Calculated properties

When a substrate-free ZrO₂ film 6 cation layers thick, cut parallel to the (100) plane of the antipolar Pbca crystal (orientation given for a 10.1 × 5.3 × 5.1 Å bulk cell, 1 × 2 nitrogen atoms replacing 1 × 3 oxygen atoms per 27 Å² cell on each face) is calculated with r²SCAN on r²SCAN+rVV10 geometries (remark: not checked against measurements), the surface energy σ (mean of both faces, relative to the crystal and free NH3 and H2O at 0 K) is 4.85 J/m², the excess energy over the bulk monoclinic (P21/c) polymorph and free NH₃ and H₂O molecules at 0 K is 1390.3 meV per cation, the total energy of the corresponding bulk phase relative to the bulk m-phase (P21/c) is 39.8 meV per cation, the energy of the substituted film plus released H₂O minus that of the bare film plus consumed NH₃, per 3 O replaced by 2 N is 4.966 eV and the size of the vacuum-level shift from one face to the other is 0.00 eV.

When F interstitial in amorphous InGaZnO₄ (cooling rate 3 K/ps) (site average, EF at the conduction-band edge, referenced to ½F₂) is calculated with DFT-HSE06 (remark: a learned potential made the glass; not checked against measurements), the formation energy at charge -1 is -2.99 eV.

When the reaction H* + H* → H2(g) (recombinative desorption) at the two atoms of one dimer (Si-H and Ge-H) on H-covered Si0.5Ge0.5(001)-2×1, strained to the lattice of Si (−2.0%) (2.36 nm² cell) is calculated with HSE06-D3(BJ)//r²SCAN+rVV10 (remark: r2SCAN+rVV10 missed its lab check on barriers; a higher saddle may lie on the way; one random arrangement of the alloy; other bonds change too; the surface rearranged as it relaxed), the reaction barrier is 2.23 eV and the reverse activation barrier measured from the adsorbed final state is 0.56 eV.

When the band of the umbrella of SiH3 bonded to Ge (mixed with the umbrella of SiH3 bonded to Si; one mode per cell) at the reacting site after the step Si2H6(g) → SiH3* + SiH3* (at the two atoms of one dimer (bare Si and bare Ge)) on otherwise H-covered Si(001)-2×1 (2.4 nm² cell) is calculated with DFT-PBEsol (remark: not checked against measurements; the product may have lower forms), the IIR per cell (E ⊥ surface) is 17 km/mol.

We ran r²SCAN+rVV10 on La,Y-codoped polar orthorhombic (Pca2_1) ZrO₂ with La on 3.12% and Y on 3.12% of the cation sites and compensating vacancies on 1.56% of the O sites (cell and ions relaxed to zero stress, single Zr₃₀LaYO₆₃ SQS cell, single-domain state, 1 along the long axis, 3 along P measured from the fluorite phase) (remark: not checked against measurements) and found that its piezoelectric coefficient d33 is -3.1 pm/V, its piezoelectric coefficient d31 is -1.7 pm/V, its piezoelectric coefficient d32 is -4.0 pm/V, its piezoelectric coefficient d15 is -2.8 pm/V, its piezoelectric coefficient d24 is 8.0 pm/V and its effective d33,f of a film clamped by its substrate, along c is -4.89 pm/V.

We ran PBE0-D3(BJ) on the gas-phase reaction BBr3(PMe3) → BBr3 + PMe3 and found that its interatomic distance from boron to the phosphorus atom of the leaving ligand in the reactant is 1.942 Å, its Wiberg-Mayer bond order to the leaving group (total) is 0.90, its relaxed force constant (1/compliance constant) of the scissile bond is 220 N/m, its Q_Bader(L), L = leaving ligand, reactant geometry is 0.33 e and its electronic dissociation energy to frozen fragments is 296 kJ mol⁻¹.

We ran DFT-PBEsol on rock salt Ga0.75Sc0.25N with Al on 25% of the cation sites (stress-free, one quasi-random Ga24Sc12Al12N48 cell) (remark: the same calculation in r2SCAN+rVV10 missed its lab check) and found that its total energy difference with respect to the wurtzite phase is 335.0 meV per formula unit.

We ran r²SCAN+rVV10//rev-vdW-DF2 on SiH₂Br₂(ads) → SiHBr₂(ads) + H(ads) on the Mo(321) surface (remark: the same calculation in rev-vdW-DF2 missed its lab check; the path may rise further; it probably has a faster way to split; only an estimate, as no saddle converged; a reactant or product has no intact minimum) and found that its ETS − EIS, with the adsorbed reactant as initial state is 0.28 eV and its transition-state level on the energy profile, with the gas-phase reactant as zero is -0.86 eV.

We ran HISS on a hydrogen–hydrogen defect pair (Hᵢ–Hᵢ) in monoclinic hafnium oxide (space group No. 14) (spin-polarized, total moment 1 μB at charge state -1 and 0 μB at charge state -2, not the lowest-energy structure but a metastable one at charge state -2) (remark: one charge is never the lowest (negative U); the pair isn't bound at some charges; such values missed their lab check) and found that its Franck–Condon shift dFC in charge state -1, from the geometry of charge state -2 is 2.81 eV and its Franck–Condon shift dFC in charge state -2, from the geometry of charge state -1 is 2.45 eV.

We ran ωB97M-V/SMD//B3LYP-D4 on the aqueous oxidation of the Si-Si bond of Si(OH)2-Si on an edge of a ten-atom cage cut from silicon and capped with H, as on a (100) face (a cluster model of silicon) by HO2⁻ (3 further explicit waters, etchant at 1 mol/L, multistep oxidation) (remark: this method missed its lab check; the change with temperature is unreliable) and found that its largest free energy barrier at 80 °C measured from the reactants or any preceding minimum is 33.2 kJ mol⁻¹ and its decadic logarithm of the Eyring–Polanyi rate per bond in s⁻¹ at 80 °C with etchant at 1 mol dm⁻³ is 8.0.

When the (110) facet of monoclinic CuAl (space group No. 12) (outer planes as cut: Cu/Cu/Al/Cu at depths of 0.0/0.4/0.6/1.0 Å, axes: 12.1 × 4.1 × 6.9 Å) is calculated with RPBE//rev-vdW-DF2 (remark: not checked against measurements), the surface energy σ (at mid-range chemical potentials) is 1.46 J/m².

When polar orthorhombic (Pca21) Hf0.5Zr0.5O2 with La on 6.25% of the cation sites and compensating vacancies on 1.56% of the O sites ((111) film at -3% biaxial strain, one quasi-random Hf15Zr15La2O63 cell, uniform polarization reversal with oxygen crossing the cation planes, through Pbcm) is calculated with HSE06 on r²SCAN+rVV10 geometries, the computed E_gap (at the transition state) is 4.88 eV.

We ran transition-state theory on RPBE//r²SCAN+rVV10 on the etch step (*O)2SiF2 + H(g) → (*O)SiF2• + *OH (H• breaking the Si-O back bond, from the O side; once the site has reacted with 1 HF) on amorphous SiO2 with 4.1 OH per nm² (at a site with one Si that starts bonded to F at 1.57, F at 1.58, O at 1.60 and O at 1.61 Å, whose 1.61 Å bond breaks, 1.45 nm² cell) (remark: r2SCAN+rVV10 missed its lab check on barriers; a lower path may exist; one patch of a glass that a learned potential made; one site of one small amorphous model; semilocal DFT tends to lower or remove radicals' barriers; the surface is metastable, as it has a lower form) and found that its log10 of the elementary-step rate per free surface site in s⁻¹ from the gas at p = 1 Torr and T = 25 °C is -20.3, its log10 of the elementary-step rate per free surface site in s⁻¹ from the gas at p = 1 Torr and T = 250 °C is -9.4 and its log10 of the elementary-step rate per free surface site in s⁻¹ from the gas at p = 1 Torr and T = 600 °C is -3.7.

When P21/c HfO₂ with 18.8% of the cations replaced by Ga, charge-balanced by O vacancies at 4.69% site concentration (cell and ions relaxed to zero stress, single Hf₂₆Ga₆O₆₁ SQS cell) is calculated with r²SCAN+rVV10, the effective number of nearest neighbors of Ga is 4.9, the mean interatomic distance from Ga to its bonded neighbors is 1.950 Å, the effective number of nearest neighbors of Hf is 6.4, the mean interatomic distance from Hf to its bonded neighbors is 2.111 Å, the effective number of nearest neighbors of O is 3.2 and the mean interatomic distance from O to its bonded neighbors is 2.080 Å.

We ran HSE06 on r²SCAN+rVV10 geometries on monoclinic P21/c ZrO₂ with 6.25% La substitution on the cation sublattice and, on the O sublattice, 1.56% charge-compensating plus 1.56% uncompensated vacancies (cell and ions relaxed to zero stress, single Zr₃₀La₂O₆₂ SQS cell) (remark: not checked against measurements) and found that its energy of the highest filled state with respect to the polar Pca2_1 phase's, with the anions as the alignment reference is 0.07 eV and its ΔE_CBM vs polar Pca21 phase (anion alignment) is 0.13 eV.

We ran rev-vdW-DF2//r²SCAN+rVV10 on the reaction MoCl4* + H2 → MoHCl3* + HCl on amorphous TiO2 with 4.1 OH per nm², carrying the product of O-H* + MoCl5 → O-MoCl4* + HCl (1.46 nm² cell) (remark: not checked against measurements; one patch of a glass that a learned potential made) and found that its barrier height measured from the adsorbed state is 1.24 eV, its TS energy relative to separated reactants is 1.16 eV, its reaction energy from the separated reactants to the adsorbed products is 1.04 eV, its net reaction energy with reactants and products at infinite separation is 1.54 eV, its annealed-surface reaction energy, separated reactants to separated products is 1.06 eV and its byproduct desorption energy, E_des is 0.50 eV.

We ran DFT-r2SCAN on the molecular N₂ interstitial defect in amorphous InGaO (In/Ga = 3/1) (charge 0, as an N2 molecule, with N bonded to In at 2.40 Å, and N bonded to no metal) (remark: a learned potential made the glass) and found that its internuclear separation of the bonded N–N pair is 1.092 Å, its harmonic wavenumber of the highest localised defect vibration (host immobilised) is 2402 cm-1 and its average net Bader charge on that N is -0.04 e.

We ran HSE06 on r²SCAN geometries on a Ga atom (bonded to 4 O; 2.72 Å from the defect) at an O vacancy holding one H (charge +1; as H on metal; the missing O was bonded to 2 In and 1 Ga; nearest metals In at 2.0 Å, In at 2.1 Å, Ga at 2.8 Å, In at 3.1 Å and Ga at 3.2 Å) in amorphous In-Ga-O with In:Ga = 2:1 (remark: such values missed their lab check; a learned potential made the glass; includes a lasting rearrangement of the glass) and found that its ⁷¹Ga quadrupole coupling constant (C_Q) is -21.0 MHz.

We ran DFT-r2SCAN on a Zn atom (bonded to 4 O; 3.69 Å from the defect) at interstitial H (charge +1; as a hydroxyl; nearest metals In at 2.5 Å, In at 2.6 Å, In at 2.7 Å, In at 2.7 Å and In at 3.0 Å) in non-crystalline In–Ga–Zn oxide with [In]:[Ga]:[Zn] = 5:1:3 (remark: such values missed their lab check; a learned potential made the glass) and found that its ⁶⁷Zn quadrupolar coupling constant C_Q is -15.7 MHz and its electric-field-gradient (EFG) asymmetry η is 0.30.

When Cl_i defect in amorphous In-Ga-Zn oxide, cation ratio In:Ga:Zn = 1:1:2 (charge -1, as a chloride ion, with Cl bonded to In at 2.59 Å, Zn at 2.71 Å, In at 2.90 Å) is calculated with DFT-r2SCAN (remark: a learned potential made the glass), the harmonic wavenumber of the highest localised defect vibration (host immobilised) is 233 cm-1 and the Bader charge on that Cl atom is -0.70 e.

We ran r²SCAN+rVV10//rev-vdW-DF2 on C₂H₆_ad → 2 CH₃_ad on Co/Si-terminated CoSi₂(110) (remark: not checked against measurements) and found that its ΔEr (each adsorbed species calculated separately) is -0.25 eV.

We ran LAK on body-centered cubic niobium (remark: not checked against measurements) and found that its Sharvin conductance per unit area through the (001) plane is 1.91 ×10¹⁵ S/m², its Sharvin conductance per unit area through the (110) plane is 1.84 ×10¹⁵ S/m², its Sharvin conductance per unit area through the (111) plane is 1.85 ×10¹⁵ S/m² and its ⟨G/A⟩ in the ballistic limit, averaged over all plane normals is 1.87 ×10¹⁵ S/m².

When Al on Ga's site near the interface of amorphous Al2O3 on amorphous InGaZnO4 (0.4 Å into the amorphous InGaZnO4 from interface 1) is calculated with TASK (remark: one site in one model; shallow levels aren't counted), the most stable charge state over the full EF range of the a-InGaZnO₄ bandgap is 0.00 e.

When β-Ga₂O₃ (space group C2/m) doped with 3.2×10²¹ cm⁻³ Sb (8.33% substitution on the Ga sublattice) (neutral dopant in a periodic supercell, site coordinated by 6 O, undoped r2SCAN lattice parameters, Cs site symmetry, without SOC) is calculated with LAK on r²SCAN geometries (remark: not checked against measurements), the computed VBM-referenced mean energy of the in-gap impurity band (IB) is 2.43 eV, the computed lowest energy of the dopant-induced band in the gap, referenced to the top of the valence band is 1.81 eV, the computed upper limit of the impurity-induced band of gap states above the valence band maximum (VBM) is 2.62 eV, the in-gap impurity band (IB) occupancy is 100 %, the in-gap IB weight on Sb is 36 % and the weight of the in-gap impurity band on the neighbors of Sb is 53 %.

When A15 V₃As (space group No. 223) (after r2SCAN structural relaxation) is calculated with DFT-HSE06 (remark: this method found a gap on its coarse mesh, which may be false), the ρ₀λ figure of merit in the constant-mean-free-path approximation is 36.4 ×10⁻¹⁶ Ω m².

When gaseous CrCl3⁻ (anion of: chromium trichloride) is calculated with ωB97M-V//ωB97X-D3(BJ), the 2S+1 (ground state) is 5.

We ran PBEsol on r²SCAN geometries on Ta-site Al in amorphous Ta₅₀C₂₅N₂₅ (averaged over the different sites) (remark: not checked against measurements; a learned potential made the glass) and found that its substitutional energy with respect to bulk aluminum and bulk tantalum is 1.13 eV.

When the reaction Ta((CH3)3CNH2)N* → TaN* + (CH3)3CNH2* on N-terminated ε-TaN(10-11) is calculated with rev-vdW-DF2, the Ta–N distance in the transition state, breaking bond is 3.09 Å, the ν‡ (magnitude of the imaginary frequency, fixed slab) is 243 cm-1, the net atomic Bader charges summed over the adsorbate in the transition state is 0.29 e and the ΔZPE‡ (forward) is -0.05 eV.

When the reaction Si-C + HF → Si-F + H-C of one molecule with one Si-C bond in amorphous SiOCN with 11 at.% H (Si₄₀O₄₀N₁₈C₁₀H₁₄ model) (at one 1.98 Å bond picked for a low transition state, with the attacked Si bonded to 2 O, 1 N and 1 C, and the leaving C to 2 H and 2 Si at angles of 97°, 109° and 140° to the bond, in the product) is calculated with r²SCAN+rVV10 (remark: the glass is a bond-switching model), the Si(attacked)–C(leaving) distance is 3.53 Å, the separation between the Si under attack and the incoming molecule's F is 1.59 Å, the F–H distance (F from the molecule, H the transferred atom) is 2.23 Å and the C(leaving)–H(transferred) distance is 1.09 Å.

We ran transition-state theory on r²SCAN+rVV10 on one N2 molecule in phosphosilicate glass (P/Si molar ratio 0.125, simulated as Si₃₂P₄O₇₄) (closest guest–host pair N···O at 2.60 Å, in one cell's bottleneck, bounded by a ring of 9 Si plus 9 O and centred 1.45 Å from the nearest atom of the glass without the guest) (remark: not checked against measurements; the glass is a bond-switching model; uncertain by an order of magnitude or more; a real film may be far more permeable) and found that its log10 of that cell's dilute-gas permeability in mol/(m s Pa) at 25 °C is -32.1, its log10 of that cell's dilute-gas permeability in mol/(m s Pa) at 200 °C is -25.8, its log10 of that cell's dilute-gas permeability in mol/(m s Pa) at 400 °C is -22.6 and its log10 of that cell's dilute-gas permeability in mol/(m s Pa) at 900 °C is -19.2.

When the gas-phase dissociative ionization e⁻ + TiCl4(NCMe) → TiCl3(NCMe)⁺ + Cl + 2 e⁻ (NCMe: acetonitrile) is calculated with B2GP-PLYP-D3(BJ)//ωB97X-D3(BJ) (remark: not checked against measurements), the 0 K thermochemical limit for the reaction is 10.16 eV.

When the gas-phase reaction BH2OH → BHO + H2 is calculated with PBE0-D3(BJ) (remark: the same calculation in ωB97M-V missed its lab check on main-group barriers), the ΔH‡ at 298 K for one step is 225.2 kJ mol⁻¹ and the activation entropy ΔS‡ at 298 K, 1 bar, one step is 0 J/(mol K).